formula	space group	case	method	remark	result
Co3Ni2Si10	Immm	(001) plane strained biaxially by +3%, remaining dimensions unchanged	SevenNet-l3i5 (machine-learned potential)	-	energy difference ΔE with respect to the unstrained lattice 24.61 meV atom⁻¹; mean biaxial stress (tension positive) 9.205 GPa
VCuO4	Imma	uniaxial strain ∥ [001]: +3%	GGA-PBE	-	energy difference ΔE with respect to the unstrained lattice 0.165 meV atom⁻¹; longitudinal stress in uniaxial tension (+) or compression (−) 0.556 GPa
HfTiSi2	P21/m	(001) plane strained biaxially by +2.4%, remaining dimensions unchanged	r²SCAN	doubtful	energy difference ΔE with respect to the unstrained lattice 20.05 meV atom⁻¹
karrooite (MgTi2O5)	Cmcm	-1% biaxial strain in the (001) plane	GFN1-xTB (tight binding)	-	energy difference ΔE with respect to the unstrained lattice 1.757 meV atom⁻¹; mean biaxial stress (tension positive) -2.859 GPa
WMo3S7Se	P3m1	+2% biaxial strain in the (0001) plane, other dimensions held	PBE+D3(BJ)	-	energy difference ΔE with respect to the unstrained lattice 11.95 meV atom⁻¹; mean biaxial stress (tension positive) 5.218 GPa
GaBP2	P3m1	ε_biax = +2% in the (0001) plane	DFT-LDA	-	energy difference ΔE with respect to the unstrained lattice 9.906 meV atom⁻¹; mean biaxial stress (tension positive) 5.020 GPa
CdZnSSe	P3m1	ε_biax = -3% in the (0001) plane	GGA-PBEsol	-	energy difference ΔE with respect to the unstrained lattice 14.46 meV atom⁻¹; mean biaxial stress (tension positive) -3.218 GPa
orthorhombic PtSi	Pnma	ε_biax = -0.75% in the (010) plane	MACE-MPA-0 (machine-learned potential)	-	energy difference ΔE with respect to the unstrained lattice 1.326 meV atom⁻¹; mean biaxial stress (tension positive) -1.874 GPa
GeSi7C8	P3m1	+1% uniaxial strain along [0001]	PET-OMAD-S+D3(BJ) (machine-learned potential)	-	energy difference ΔE with respect to the unstrained lattice 1.670 meV atom⁻¹; longitudinal stress in uniaxial tension (+) or compression (−) 5.099 GPa
Cs6CdZnBr10	I-42m	(001) plane strained biaxially by +3%, remaining dimensions unchanged	GGA-PBE	-	energy difference ΔE with respect to the unstrained lattice 3.443 meV atom⁻¹; mean biaxial stress (tension positive) 0.462 GPa
MgZnAl4O8	Cm	ε_biax = +1.5% in the (001) plane	SevenNet-l3i5 (machine-learned potential)	-	energy difference ΔE with respect to the unstrained lattice 3.445 meV atom⁻¹; mean biaxial stress (tension positive) 3.644 GPa
Zn2SnGeO6	R3	(0001) plane strained biaxially by +3%, remaining dimensions unchanged	rigid-ion Morse (force field)	-	energy difference ΔE with respect to the unstrained lattice 26.13 meV atom⁻¹; mean biaxial stress (tension positive) 12.70 GPa
zinc-blende GaN	-	ε_biax = +2% in the (110) plane	GFN1-xTB (tight binding)	-	energy difference ΔE with respect to the unstrained lattice 6.244 meV atom⁻¹; mean biaxial stress (tension positive) 3.753 GPa
Hf2Zr2C3N	R-3m	ε_biax = +1.2% in the (0001) plane	PET-OMat-S (machine-learned potential)	-	energy difference ΔE with respect to the unstrained lattice 5.309 meV atom⁻¹; mean biaxial stress (tension positive) 5.630 GPa
Ga2AlAs3	Imm2	ε_biax = -0.75% in the (001) plane	GGA-PBE	-	energy difference ΔE with respect to the unstrained lattice 0.677 meV atom⁻¹; mean biaxial stress (tension positive) -0.809 GPa
PtNi2	Immm	uniaxial strain ∥ [100]: -2%	PET-OMat-S (machine-learned potential)	-	energy difference ΔE with respect to the unstrained lattice 4.088 meV atom⁻¹; longitudinal stress in uniaxial tension (+) or compression (−) -5.457 GPa
Ba2YGaS5	Cmc21	-1% biaxial strain in the (010) plane	MACE-MPA-0+D3(BJ) (machine-learned potential)	-	energy difference ΔE with respect to the unstrained lattice 1.218 meV atom⁻¹; mean biaxial stress (tension positive) -0.730 GPa
Hf2N	P42/mnm	+2% biaxial strain in the (001) plane	GGA-PBEsol	doubtful	energy difference ΔE with respect to the unstrained lattice 15.73 meV atom⁻¹
CsRbSnI6	F-43m	uniaxial strain ∥ [111]: +0.75%	PBEsol+D3(BJ)	-	energy difference ΔE with respect to the unstrained lattice 0.189 meV atom⁻¹; longitudinal stress in uniaxial tension (+) or compression (−) 0.214 GPa
HfNbO4	R-3m	uniaxial strain ∥ [0001]: +2.4%	CHGNet 0.3.0 (machine-learned potential)	-	energy difference ΔE with respect to the unstrained lattice 2.823 meV atom⁻¹; longitudinal stress in uniaxial tension (+) or compression (−) 2.903 GPa
10H-SiC	P3m1	uniaxial strain ∥ [0001]: -1%	Vashishta (force field)	-	energy difference ΔE with respect to the unstrained lattice 1.042 meV atom⁻¹; longitudinal stress in uniaxial tension (+) or compression (−) -3.147 GPa
Cd4SeTe3	P3m1	ε_biax = +2% in the (0001) plane	MACE-MPA-0 (machine-learned potential)	-	energy difference ΔE with respect to the unstrained lattice 5.529 meV atom⁻¹; mean biaxial stress (tension positive) 1.232 GPa
TiSnS4	Imma	-1.5% biaxial strain in the (001) plane	PET-OMAD-S (machine-learned potential)	-	energy difference ΔE with respect to the unstrained lattice 2.384 meV atom⁻¹; mean biaxial stress (tension positive) -1.250 GPa
In4SbAs3	P-43m	ε_biax = +1% in the (001) plane	MACE-MPA-0 (machine-learned potential)	-	energy difference ΔE with respect to the unstrained lattice 0.931 meV atom⁻¹; mean biaxial stress (tension positive) 0.474 GPa
perovskite KZnF3	Pm-3m	uniaxial strain ∥ [001]: +1%	GGA-PBEsol	-	energy difference ΔE with respect to the unstrained lattice 0.329 meV atom⁻¹; longitudinal stress in uniaxial tension (+) or compression (−) 1.051 GPa
Rb2TeCl3Br3	R3m	uniaxial strain ∥ [11-20]: +3%	MACE-MPA-0 (machine-learned potential)	-	energy difference ΔE with respect to the unstrained lattice -1.552 meV atom⁻¹; longitudinal stress in uniaxial tension (+) or compression (−) 0.383 GPa
ZnTlGaO4	R3m	uniaxial strain ∥ [11-20]: +1%	PET-OMAD-S (machine-learned potential)	-	energy difference ΔE with respect to the unstrained lattice 0.446 meV atom⁻¹; longitudinal stress in uniaxial tension (+) or compression (−) 1.174 GPa
HfNbTi2Si4	Pmmm	ε_biax = -0.75% in the (100) plane	MACE-MPA-0 (machine-learned potential)	-	energy difference ΔE with respect to the unstrained lattice 1.068 meV atom⁻¹; mean biaxial stress (tension positive) -1.480 GPa
Cd2ZnSSe2	Cm	-1% biaxial strain in the (100) plane	r²SCAN	-	energy difference ΔE with respect to the unstrained lattice 1.379 meV atom⁻¹; mean biaxial stress (tension positive) -0.765 GPa
ZrTiO4	Cmmm	under +3% shear between [100] and [010]	GGA-PBE	-	energy difference ΔE with respect to the unstrained lattice 1.325 meV atom⁻¹; stress in shear 1.201 GPa
MnRhGe	P-62m	-1% uniaxial strain along [1-100]	SevenNet-l3i5 (machine-learned potential)	-	energy difference ΔE with respect to the unstrained lattice 0.527 meV atom⁻¹; longitudinal stress in uniaxial tension (+) or compression (−) -1.138 GPa
CdZnTe2	R3m	ε_biax = -1.5% in the (0001) plane	MACE-MPA-0 (machine-learned potential)	-	energy difference ΔE with respect to the unstrained lattice 3.622 meV atom⁻¹; mean biaxial stress (tension positive) -1.192 GPa